Relaxed structures from a DFT study of a vacancy of Si next to interstitial H in SiGe (F-43m)

They can include metastable forms and reference structures, such as a clean host or a free molecule. Learned potentials proposed many of the starting structures, and made any amorphous part.

A periodic cell (Ge108HSi107, charge -2, net moment 1 μB), relaxed in HSE06:
216
Lattice="-0.0001 0 -16.6403 16.6402 0 0.0001 0 -16.6402 0" pbc="T T T"
Ge 8.319 -8.322 -16.638
Ge 11.088 -5.551 -16.634
Si 1.379 -15.284 -15.283
Si 6.928 -15.261 -15.259
Si 12.484 -15.259 -15.258
Si 4.155 -12.485 -15.256
Si 9.706 -12.484 -15.255
Si 15.257 -12.485 -15.256
Si 1.393 -9.707 -15.254
Si 6.929 -9.709 -15.252
Si 12.484 -9.709 -15.251
Si 4.161 -6.936 -15.264
Si 15.264 -6.929 -15.264
Si 1.384 -4.168 -15.281
Si 6.929 -4.171 -15.255
Si 12.488 -4.163 -15.261
Si 4.138 -1.409 -15.28
Si 9.708 -1.392 -15.258
Si 15.261 -1.398 -15.274
Si 9.703 -6.937 -15.245
Ge 0.005 -13.881 -13.878
Ge 5.545 -13.87 -13.87
Ge 11.096 -13.87 -13.869
Ge 2.77 -11.096 -13.865
Ge 8.32 -11.094 -13.867
Ge 13.872 -11.096 -13.864
Ge 0 -8.321 -13.869
Ge 5.541 -8.318 -13.866
Ge 11.098 -8.321 -13.861
Ge 13.873 -5.551 -13.87
Ge 2.768 -5.548 -13.878
Ge 8.316 -5.547 -13.86
Ge 0.006 -2.783 -13.879
Ge 5.537 -2.778 -13.879
Ge 11.1 -2.778 -13.873
Ge 2.771 -0.011 -13.881
Ge 8.319 -0.004 -13.872
Ge 13.878 -0.008 -13.879
Si 4.154 -15.257 -12.489
Si 9.707 -15.256 -12.483
Si 15.256 -15.259 -12.484
Si 1.384 -12.479 -12.481
Si 6.931 -12.48 -12.48
Si 12.481 -12.481 -12.479
Si 4.155 -9.705 -12.476
Si 9.706 -9.706 -12.476
Si 15.257 -9.704 -12.475
Si 1.386 -6.931 -12.48
Si 6.926 -6.934 -12.473
Si 12.487 -6.932 -12.474
Si 4.153 -4.163 -12.484
Si 9.714 -4.163 -12.484
Si 15.258 -4.161 -12.481
Si 1.384 -1.392 -12.485
Si 6.926 -1.391 -12.491
Si 12.487 -1.39 -12.487
Ge 2.773 -13.861 -11.099
Ge 8.321 -13.866 -11.094
Ge 13.872 -13.866 -11.094
Ge 0.005 -11.082 -11.08
Ge 5.545 -11.09 -11.091
Ge 11.096 -11.091 -11.09
Ge 2.77 -8.315 -11.085
Ge 8.318 -8.318 -11.088
Ge 13.878 -8.314 -11.081
Ge 0.003 -5.544 -11.085
Ge 5.535 -5.547 -11.085
Ge 11.096 -5.545 -11.089
Ge 2.769 -2.777 -11.091
Ge 8.324 -2.773 -11.108
Ge 13.87 -2.775 -11.093
Ge -0.001 -0.006 -11.092
Ge 5.545 0 -11.1
Ge 11.099 -0.001 -11.099
Si 6.93 -15.251 -9.71
Si 12.484 -15.253 -9.707
Si 1.386 -15.244 -9.717
Si 4.154 -12.472 -9.704
Si 9.707 -12.477 -9.704
Si 15.256 -12.476 -9.702
Si 1.379 -9.678 -9.676
Si 6.928 -9.701 -9.699
Si 12.485 -9.703 -9.702
Si 4.143 -6.925 -9.685
Si 9.708 -6.932 -9.7
Si 15.26 -6.925 -9.684
Si 1.386 -4.156 -9.69
Si 6.946 -4.16 -9.719
Si 12.483 -4.161 -9.702
Si 4.161 -1.386 -9.71
Si 9.706 -1.386 -9.715
Si 15.257 -1.395 -9.698
Ge 2.771 -16.626 -8.335
Ge 8.325 -16.635 -8.326
Ge -0.001 -13.868 -8.315
Ge 5.545 -13.861 -8.32
Ge 11.099 -13.861 -8.319
Ge 2.771 -11.08 -8.309
Ge 8.319 -11.089 -8.316
Ge 13.878 -11.081 -8.312
Ge 0.024 -8.26 -8.258
Ge 5.539 -8.316 -8.309
Ge 11.099 -8.315 -8.312
Ge 2.756 -5.543 -8.282
Ge 8.314 -5.549 -8.313
Ge 13.877 -5.529 -8.303
Ge 5.57 -2.771 -8.338
Ge 11.088 -2.772 -8.325
Ge 16.626 -2.787 -8.297
Ge 13.865 -0.003 -8.317
Si 4.199 -4.156 -6.953
Si 1.386 -1.365 -6.955
Si 4.161 -15.25 -6.934
Si 15.257 -15.262 -6.925
Si 9.707 -15.245 -6.934
Si 1.384 -12.475 -6.928
Si 6.926 -12.47 -6.929
Si 12.487 -12.474 -6.93
Si 4.139 -9.681 -6.911
Si 9.709 -9.703 -6.928
Si 15.262 -9.686 -6.922
Si 6.92 -6.927 -6.917
Si 12.49 -6.929 -6.926
Si 9.707 -4.161 -6.932
Si 15.274 -4.188 -6.875
Si 6.944 -1.382 -6.938
Si 12.469 -1.387 -6.933
Si 1.343 -6.821 -6.802
Ge 13.862 -2.763 -5.556
Ge 2.862 -2.691 -5.63
Ge 5.57 -16.623 -5.549
Ge 11.088 -16.636 -5.548
Ge 2.769 -13.869 -5.544
Ge 8.325 -13.853 -5.547
Ge 13.869 -13.867 -5.545
Ge 0.006 -11.081 -5.537
Ge 5.537 -11.082 -5.542
Ge 11.1 -11.088 -5.542
Ge 2.777 -8.269 -5.515
Ge 8.316 -8.321 -5.542
Ge 13.883 -8.3 -5.526
Ge 5.521 -5.564 -5.515
Ge 11.095 -5.545 -5.541
Ge 8.319 -2.777 -5.543
Ge 16.625 -0.024 -5.533
Ge 0.077 -5.324 -5.299
H 2.014 -3.595 -4.725
Si 1.386 -15.27 -4.164
Si 12.483 -15.258 -4.159
Si 6.946 -15.241 -4.16
Si 4.153 -12.477 -4.157
Si 9.714 -12.476 -4.157
Si 15.258 -12.479 -4.159
Si 1.384 -9.68 -4.152
Si 12.488 -9.7 -4.157
Si 9.704 -6.934 -4.157
Si 15.28 -6.892 -4.164
Si 6.924 -4.161 -4.16
Si 12.49 -4.162 -4.158
Si 4.199 -1.367 -4.164
Si 9.707 -1.388 -4.159
Si 6.93 -9.706 -4.149
Si 4.102 -6.875 -4.067
Si 15.274 -1.444 -4.13
Ge 2.558 -5.366 -2.957
Ge 0.078 -3.023 -3
Ge 0.003 -13.876 -2.776
Ge 5.535 -13.876 -2.773
Ge 11.096 -13.871 -2.775
Ge 2.768 -11.082 -2.772
Ge 8.316 -11.101 -2.773
Ge 13.873 -11.09 -2.769
Ge 0.009 -8.286 -2.755
Ge 5.538 -8.308 -2.784
Ge 11.088 -8.326 -2.769
Ge 13.861 -5.561 -2.758
Ge 8.312 -5.549 -2.771
Ge 5.521 -2.805 -2.757
Ge 11.096 -2.779 -2.774
Ge 2.755 -0.039 -2.777
Ge 8.314 -0.007 -2.771
Ge 13.876 -0.016 -2.791
Si 1.341 -1.519 -1.501
Si 4.143 -15.276 -1.395
Si 9.707 -15.26 -1.388
Si 15.26 -15.276 -1.395
Si 1.386 -12.481 -1.39
Si 6.926 -12.488 -1.387
Si 12.487 -12.486 -1.388
Si 4.161 -9.697 -1.384
Si 9.703 -9.715 -1.384
Si 15.264 -9.697 -1.391
Si 1.458 -6.888 -1.432
Si 6.927 -6.939 -1.381
Si 12.47 -6.939 -1.381
Si 4.101 -4.254 -1.447
Si 9.704 -4.163 -1.387
Si 15.28 -4.154 -1.429
Si 6.92 -1.404 -1.393
Si 12.49 -1.394 -1.391
Ge 2.776 -2.806 -0.053
Ge 0.024 -0.063 -0.061
Ge 2.77 -13.876 -0.005
Ge 8.318 -13.873 -0.002
Ge 13.878 -13.879 -0.006
Ge 0.001 -11.092 0.001
Ge 5.541 -11.094 -0.002
Ge 11.098 -11.099 0.001
Ge 2.758 -8.312 -0.008
Ge 13.868 -8.322 0.002
Ge 0.009 -5.565 -0.035
Ge 5.537 -5.536 -0.013
Ge 8.315 -2.778 0.001
Ge 13.883 -2.794 -0.02
Ge 5.538 -0.012 -0.004
Ge 11.099 -0.008 -0.005

A periodic cell (Ge108HSi107, net moment 1 μB), relaxed in HSE06:
216
Lattice="-0.0001 0 -16.6403 16.6402 0 0.0001 0 -16.6402 0" pbc="T T T"
Ge 2.786 -13.881 -16.626
Ge 8.316 -13.869 -16.638
Ge 13.876 -13.88 -16.627
Ge 0.041 -11.112 -16.607
Ge 5.534 -11.098 -16.628
Ge 0 -0.013 -16.634
Ge 5.556 -0.011 -16.638
Si 9.709 -12.479 -15.261
Si 6.945 -9.714 -15.267
Si 12.48 -9.715 -15.266
Si 4.163 -6.936 -15.258
Si 9.716 -6.949 -15.279
Si 15.236 -6.943 -15.278
Si 1.383 -4.166 -15.259
Si 6.938 -4.163 -15.26
Si 12.475 -4.208 -15.303
Si 4.161 -1.392 -15.255
Si 9.711 -1.391 -15.26
Si 15.248 -1.399 -15.252
Si 1.385 -15.261 -15.246
Si 6.938 -15.259 -15.248
Si 12.484 -15.261 -15.247
Si 4.16 -12.486 -15.235
Si 15.26 -12.487 -15.243
Si 1.406 -9.71 -15.233
Ge 0 -13.873 -13.854
Ge 5.556 -13.87 -13.856
Ge 11.096 -13.864 -13.869
Ge 8.326 -11.094 -13.869
Ge 13.865 -11.096 -13.869
Ge 5.556 -8.322 -13.878
Ge 11.097 -8.326 -13.876
Ge 16.626 -8.324 -13.879
Ge 2.771 -5.55 -13.872
Ge 8.331 -5.551 -13.884
Ge 13.863 -5.555 -13.88
Ge 0 -2.779 -13.867
Ge 5.55 -2.776 -13.87
Ge 11.099 -2.793 -13.892
Ge 2.777 -0.004 -13.863
Ge 8.327 -0.003 -13.864
Ge 13.868 -0.005 -13.861
Ge 2.78 -11.098 -13.844
Si 4.161 -15.253 -12.475
Si 15.248 -15.255 -12.468
Si 9.711 -15.247 -12.476
Si 1.38 -12.48 -12.465
Si 6.945 -12.477 -12.472
Si 12.478 -12.477 -12.477
Si 4.174 -9.705 -12.477
Si 9.71 -9.705 -12.482
Si 15.246 -9.706 -12.48
Si 1.374 -6.935 -12.493
Si 6.939 -6.933 -12.492
Si 12.477 -6.935 -12.486
Si 4.158 -4.16 -12.486
Si 9.709 -4.159 -12.492
Si 15.246 -4.163 -12.487
Si 1.385 -1.388 -12.479
Si 6.933 -1.385 -12.482
Si 12.476 -1.386 -12.481
Ge 5.55 -16.637 -11.091
Ge 11.099 -16.615 -11.074
Ge 2.774 -13.865 -11.086
Ge 8.333 -13.86 -11.08
Ge 13.863 -13.858 -11.082
Ge 5.558 -11.091 -11.086
Ge 11.097 -11.086 -11.088
Ge 16.627 -11.09 -11.082
Ge 2.767 -8.318 -11.108
Ge 8.322 -8.316 -11.099
Ge 13.861 -8.318 -11.092
Ge 5.55 -5.544 -11.105
Ge 11.092 -5.542 -11.101
Ge 16.634 -5.547 -11.098
Ge 2.774 -2.772 -11.095
Ge 8.325 -2.767 -11.1
Ge 13.866 -2.769 -11.098
Ge 0 0 -11.088
Si 1.383 -15.249 -9.701
Si 6.938 -15.247 -9.704
Si 12.475 -15.204 -9.658
Si 4.164 -12.476 -9.704
Si 9.716 -12.462 -9.684
Si 15.237 -12.47 -9.686
Si 1.386 -9.705 -9.71
Si 6.939 -9.695 -9.701
Si 12.475 -9.696 -9.695
Si 4.149 -6.927 -9.725
Si 9.701 -6.923 -9.714
Si 15.25 -6.934 -9.706
Si 1.379 -4.156 -9.711
Si 6.932 -4.151 -9.716
Si 12.477 -4.152 -9.715
Si 4.158 -1.381 -9.707
Si 9.709 -1.375 -9.708
Si 15.246 -1.38 -9.704
Ge 2.771 -16.635 -8.317
Ge 8.331 -16.623 -8.315
Ge 13.863 -16.627 -8.312
Ge 5.55 -13.863 -8.317
Ge 16.634 -13.86 -8.314
Ge 2.772 -11.092 -8.323
Ge 8.322 -11.083 -8.305
Ge 13.857 -11.071 -8.289
Ge 0.003 -8.314 -8.318
Ge 5.527 -8.314 -8.337
Ge 11.08 -8.305 -8.322
Ge 2.772 -5.538 -8.328
Ge 8.311 -5.537 -8.329
Ge 13.865 -5.539 -8.328
Ge 5.55 -2.762 -8.323
Ge 11.092 -2.766 -8.325
Ge 16.634 -2.769 -8.32
Ge 11.107 -13.775 -8.229
Si 6.891 -6.907 -6.96
Si 4.163 -15.249 -6.931
Si 9.716 -15.228 -6.918
Si 15.236 -15.229 -6.924
Si 1.386 -12.476 -6.933
Si 6.934 -12.471 -6.927
Si 4.156 -9.704 -6.938
Si 9.687 -9.663 -6.913
Si 15.25 -9.694 -6.915
Si 1.391 -6.929 -6.938
Si 12.474 -6.926 -6.941
Si 9.701 -4.152 -6.944
Si 15.25 -4.161 -6.933
Si 4.149 -4.142 -6.94
Si 1.374 -1.374 -6.932
Si 6.94 -1.375 -6.934
Si 12.477 -1.381 -6.932
Si 12.465 -12.315 -6.775
Ge 8.257 -8.287 -5.579
Ge 13.84 -8.31 -5.557
Ge 0.003 -5.549 -5.553
Ge 5.527 -5.53 -5.553
Ge 11.08 -5.545 -5.562
Ge 8.322 -2.768 -5.551
Ge 5.557 -16.629 -5.545
Ge 11.097 -16.631 -5.541
Ge 16.626 -16.628 -5.543
Ge 2.772 -13.868 -5.546
Ge 8.334 -13.838 -5.537
Ge 13.859 -13.83 -5.521
Ge 0.004 -11.091 -5.541
Ge 5.537 -11.091 -5.546
Ge 2.773 -8.318 -5.549
Ge 2.767 -2.759 -5.549
Ge 13.861 -2.775 -5.549
Ge 11.07 -10.816 -5.327
Si 1.406 -15.274 -4.157
Si 6.945 -15.24 -4.153
Si 12.48 -15.241 -4.152
Si 4.158 -12.484 -4.159
Si 1.395 -9.709 -4.158
Si 6.922 -9.703 -4.163
Si 9.687 -6.954 -4.204
Si 15.25 -6.952 -4.173
Si 4.156 -6.929 -4.163
Si 1.386 -4.157 -4.162
Si 6.939 -4.166 -4.172
Si 12.475 -4.172 -4.171
Si 4.174 -1.39 -4.161
Si 9.71 -1.385 -4.161
Si 15.246 -1.387 -4.161
Si 15.315 -12.52 -4.14
Si 9.712 -12.426 -4.136
H 13.181 -10.252 -3.614
Ge 11.07 -8.54 -3.051
Ge 8.326 -16.638 -2.773
Ge 13.865 -16.638 -2.771
Ge 0.041 -13.9 -2.755
Ge 5.534 -13.879 -2.769
Ge 11.092 -13.85 -2.772
Ge 2.777 -11.098 -2.769
Ge 8.27 -11.114 -2.753
Ge 0.004 -8.326 -2.775
Ge 5.537 -8.32 -2.776
Ge 8.322 -5.561 -2.784
Ge 13.857 -5.577 -2.795
Ge 2.772 -5.544 -2.775
Ge 5.558 -2.781 -2.776
Ge 11.097 -2.779 -2.781
Ge 16.627 -2.785 -2.777
Ge 2.78 -0.023 -2.769
Ge 13.988 -11.175 -2.692
Si 12.465 -7.092 -1.552
Si 4.16 -15.272 -1.381
Si 15.261 -15.264 -1.38
Si 9.709 -15.246 -1.388
Si 1.409 -12.494 -1.373
Si 6.901 -12.497 -1.37
Si 12.494 -12.496 -1.37
Si 4.158 -9.708 -1.383
Si 9.712 -9.731 -1.441
Si 1.386 -6.934 -1.391
Si 6.934 -6.94 -1.396
Si 4.164 -4.163 -1.391
Si 9.716 -4.182 -1.404
Si 15.237 -4.181 -1.397
Si 1.38 -1.402 -1.387
Si 6.945 -1.395 -1.39
Si 12.478 -1.39 -1.39
Si 15.315 -9.727 -1.347
Ge 11.107 -5.638 -0.092
Ge 11.096 -16.638 -0.003
Ge 11.092 -11.095 -0.017
Ge 2.772 -8.321 0.001
Ge 8.334 -8.329 -0.029
Ge 13.859 -8.346 -0.037
Ge 5.551 -5.55 -0.004
Ge 16.634 -5.553 -0.007
Ge 2.774 -2.781 -0.002
Ge 8.334 -2.787 -0.007
Ge 13.863 -2.785 -0.008

A periodic cell (Ge108HSi107, charge +1), relaxed in HSE06:
216
Lattice="-0.0001 0 -16.6403 16.6402 0 0.0001 0 -16.6402 0" pbc="T T T"
Ge 2.788 -13.876 -16.631
Ge 13.887 -13.901 -16.607
Ge 0.033 -11.113 -16.608
Ge 2.778 -2.782 -16.638
Ge 0.009 -0.015 -16.631
Ge 5.555 -0.005 -16.638
Si 6.939 -15.254 -15.253
Si 9.71 -12.477 -15.261
Si 6.952 -9.712 -15.274
Si 12.485 -9.712 -15.254
Si 4.158 -6.937 -15.261
Si 9.715 -6.942 -15.266
Si 15.25 -6.937 -15.261
Si 1.387 -4.166 -15.253
Si 6.935 -4.162 -15.261
Si 12.485 -4.178 -15.274
Si 4.163 -1.39 -15.254
Si 9.71 -1.385 -15.26
Si 1.393 -15.26 -15.247
Si 12.485 -15.271 -15.236
Si 4.17 -12.483 -15.247
Si 15.266 -12.492 -15.237
Si 1.404 -9.712 -15.237
Si 15.256 -1.396 -15.247
Ge 0.009 -13.876 -13.853
Ge 5.555 -13.869 -13.862
Ge 11.098 -13.864 -13.872
Ge 2.786 -11.099 -13.854
Ge 8.325 -11.093 -13.872
Ge 13.871 -11.098 -13.866
Ge 5.552 -8.321 -13.882
Ge 11.097 -8.324 -13.872
Ge 16.637 -8.325 -13.872
Ge 2.773 -5.552 -13.867
Ge 13.867 -5.552 -13.872
Ge 8.321 -5.548 -13.879
Ge 0.002 -2.782 -13.862
Ge 5.548 -2.775 -13.868
Ge 11.094 -2.779 -13.882
Ge 2.778 -0.005 -13.862
Ge 8.325 0 -13.867
Ge 13.872 -0.013 -13.854
Si 4.163 -15.254 -12.477
Si 15.256 -15.26 -12.471
Si 9.71 -15.247 -12.483
Si 1.394 -12.483 -12.471
Si 6.939 -12.476 -12.479
Si 12.481 -12.48 -12.481
Si 4.166 -9.706 -12.475
Si 9.706 -9.704 -12.485
Si 15.253 -9.708 -12.481
Si 1.38 -6.937 -12.483
Si 6.928 -6.931 -12.493
Si 12.478 -6.933 -12.485
Si 4.157 -4.161 -12.483
Si 9.704 -4.155 -12.493
Si 15.25 -4.166 -12.479
Si 1.387 -1.39 -12.477
Si 6.934 -1.384 -12.483
Si 12.479 -1.393 -12.475
Ge 11.094 -16.626 -11.089
Ge 2.778 -13.869 -11.086
Ge 8.325 -13.863 -11.091
Ge 13.867 -13.865 -11.093
Ge -0.001 -11.094 -11.093
Ge 5.55 -11.094 -11.09
Ge 11.094 -11.089 -11.1
Ge 2.759 -8.321 -11.088
Ge 8.312 -8.316 -11.108
Ge 13.863 -8.321 -11.099
Ge 16.636 -5.552 -11.091
Ge 5.541 -5.546 -11.099
Ge 11.089 -5.539 -11.108
Ge 2.772 -2.775 -11.092
Ge 8.319 -2.768 -11.099
Ge 13.867 -2.777 -11.09
Ge 0.002 -0.005 -11.086
Ge 5.548 0.001 -11.092
Si 1.387 -15.254 -9.701
Si 6.935 -15.246 -9.706
Si 12.485 -15.234 -9.689
Si 4.161 -12.476 -9.702
Si 9.713 -12.469 -9.704
Si 15.256 -12.483 -9.709
Si 1.366 -9.712 -9.689
Si 6.929 -9.693 -9.711
Si 12.474 -9.701 -9.712
Si 4.147 -6.931 -9.712
Si 9.688 -6.915 -9.733
Si 15.242 -6.94 -9.703
Si 1.379 -4.162 -9.706
Si 6.925 -4.152 -9.715
Si 12.467 -4.156 -9.711
Si 4.157 -1.384 -9.707
Si 9.704 -1.374 -9.712
Si 15.25 -1.388 -9.702
Ge 11.072 -8.298 -8.358
Ge 8.321 -16.629 -8.319
Ge 13.867 -16.636 -8.316
Ge -0.002 -13.865 -8.317
Ge 5.549 -13.863 -8.316
Ge 11.092 -13.833 -8.291
Ge 2.768 -11.093 -8.316
Ge 8.312 -11.094 -8.329
Ge 13.865 -11.091 -8.331
Ge 5.532 -8.316 -8.328
Ge 16.604 -8.319 -8.289
Ge 2.761 -5.548 -8.319
Ge 8.309 -5.536 -8.331
Ge 13.867 -5.539 -8.328
Ge 5.541 -2.768 -8.321
Ge 11.089 -2.759 -8.328
Ge 16.637 -2.776 -8.316
Ge 2.773 0 -8.315
Si 9.684 -9.655 -6.957
Si 6.907 -6.914 -6.953
Si 12.43 -6.911 -6.955
Si 9.688 -4.134 -6.953
Si 4.158 -15.247 -6.93
Si 9.715 -15.242 -6.925
Si 15.25 -15.247 -6.93
Si 1.379 -12.477 -6.93
Si 6.937 -12.469 -6.927
Si 12.503 -12.423 -6.885
Si 4.155 -9.704 -6.935
Si 15.193 -9.728 -6.881
Si 1.374 -6.942 -6.925
Si 4.147 -4.155 -6.936
Si 15.242 -4.164 -6.927
Si 1.38 -1.385 -6.93
Si 6.928 -1.374 -6.936
Si 12.478 -1.382 -6.935
Ge 11.083 -10.974 -5.557
Ge 8.282 -8.298 -5.568
Ge 5.532 -5.539 -5.551
Ge 11.071 -5.508 -5.569
Ge 8.312 -2.759 -5.551
Ge 5.552 -16.626 -5.546
Ge 11.097 -16.636 -5.543
Ge 16.638 -16.636 -5.543
Ge 2.769 -13.864 -5.543
Ge 13.873 -13.86 -5.528
Ge 8.35 -13.833 -5.548
Ge 5.541 -11.089 -5.546
Ge 16.632 -11.099 -5.529
Ge 2.769 -8.324 -5.543
Ge 13.738 -8.314 -5.549
Ge 16.605 -5.577 -5.548
Ge 2.759 -2.779 -5.546
Ge 13.863 -2.768 -5.546
Si 1.404 -15.271 -4.156
Si 12.485 -15.254 -4.155
Si 6.951 -15.234 -4.155
Si 4.159 -12.48 -4.159
Si 1.387 -9.712 -4.155
Si 6.929 -9.701 -4.166
Si 4.155 -6.933 -4.163
Si 9.685 -6.911 -4.211
Si 1.367 -4.178 -4.155
Si 6.93 -4.157 -4.174
Si 12.474 -4.156 -4.166
Si 4.166 -1.393 -4.161
Si 9.706 -1.382 -4.163
Si 15.254 -1.386 -4.159
Si 15.298 -12.525 -4.136
Si 9.755 -12.423 -4.137
Si 15.195 -6.983 -4.138
H 13.08 -10.31 -3.562
Ge 11.092 -8.316 -2.904
Ge 8.325 -16.636 -2.774
Ge 0.034 -13.901 -2.754
Ge 5.548 -13.865 -2.773
Ge 11.112 -13.86 -2.767
Ge 2.774 -11.098 -2.769
Ge 8.309 -11.091 -2.775
Ge 5.541 -8.321 -2.778
Ge 16.632 -8.338 -2.768
Ge 2.768 -5.552 -2.774
Ge 8.312 -5.539 -2.774
Ge 13.865 -5.536 -2.775
Ge -0.001 -2.774 -2.773
Ge 5.55 -2.777 -2.773
Ge 11.094 -2.768 -2.778
Ge 2.787 -0.013 -2.768
Ge 13.872 -0.001 -2.769
Ge 13.963 -11.192 -2.677
Si 4.17 -15.261 -1.384
Si 15.266 -15.271 -1.375
Si 9.71 -15.247 -1.39
Si 1.403 -12.492 -1.375
Si 6.931 -12.483 -1.384
Si 4.159 -9.708 -1.387
Si 9.759 -9.728 -1.448
Si 12.502 -6.984 -1.446
Si 1.38 -6.937 -1.39
Si 6.937 -6.94 -1.398
Si 4.162 -4.166 -1.391
Si 9.713 -4.164 -1.398
Si 15.257 -4.158 -1.384
Si 1.394 -1.396 -1.384
Si 6.939 -1.388 -1.391
Si 12.481 -1.386 -1.387
Si 12.504 -12.525 -1.343
Si 15.297 -9.731 -1.344
Ge 11.098 -16.636 -0.003
Ge 8.323 -13.865 -0.002
Ge 5.548 -11.094 -0.002
Ge 11.112 -11.099 -0.008
Ge 2.769 -8.325 -0.003
Ge 8.352 -8.319 -0.036
Ge 13.872 -8.338 -0.008
Ge 5.549 -5.552 -0.004
Ge 11.093 -5.577 -0.035
Ge -0.002 -5.55 -0.002
Ge 8.325 -2.776 -0.004
Ge 13.867 -2.774 -0.001
